First-principles data

## fluorinated rutile SnO2(110) slab with 9.3 surface F per nm², reaction Sn(acnac)2* + F* + Hacnac(g) → Sn(acnac)3* + HF(g) (acnac = 4-iminopent-2-en-2-olate) at a top Sn atom (originally bonded to 5 O and 1 F), 1.29 nm² surface cell
RPBE//r²SCAN+rVV10 results
remark: not checked against measurements; a state may be metastable; crowded by its periodic images; sensitive to the slab's thickness
ΔE_uptake of the ligand: 1.67 eV

## dried amorphous SiO2 surface with strained, exposed Si and a free OH density of 1.4 nm⁻², N atom (bonded to 2 C and Zr; one of 2 alike) of intact adsorbed Zr(NMe2)4, surface coverage 0.69 nm⁻²
HSE06 ΔSCF on r²SCAN+rVV10 geometries results
remark: its lab check passed, but had no case like this; one small patch, and a learned potential made the glass; the surface is metastable, as it has a lower form
N 1s binding energy (referenced to the vacuum level of the adsorbate-free surface, calibrated to one measured line): 404.43 eV

## CoCl2(10-14) surface, top Co atom (originally bonded to 5 Cl) carrying 2 OH (the surface has 2 Cl fewer), 1.49 nm² surface cell
r²SCAN+rVV10 results
remark: a structure isn't fully relaxed
q_Bader(Co): 1.28 e
total Bader charge of the ligands: -1.30 e
outward displacement Δz of the cobalt atom: -0.30 angstrom
shortest bond length between the Co atom and the surface: 2.32 angstrom
number of remaining Co–surface bonds: 3

## monoclinic hafnium(IV) oxide, Va_O-Ca_Hf associate, 3-fold Hf-coordinated O site, mean distance 2.08 Å, total magnetic moment 0 μB for q = +2 and 1 μB for q = +1, metastable configuration for q = +1
DD-r²SCAN results
remark: one charge is never the lowest (negative U)
total mass-weighted distortion ΔQ (+2/+1): 3.48 amu^½ Å
maximum ionic displacement between the +2 and +1 charge states: 0.17 angstrom